When H2Se adsorbed on hydroxylated monoclinic ZrO2(-111), with 4.5 bridging OH per nm² (coverage 0.75 per nm², intact) is calculated with r2SCAN+rVV10 (remark: at best metastable, as a reacted form is lower in r2SCAN+rVV10), the d_min(Se_ads-Zr_surf) is 3.06 Å and the largest change in Se-H bond length on adsorption is 0.022 Å.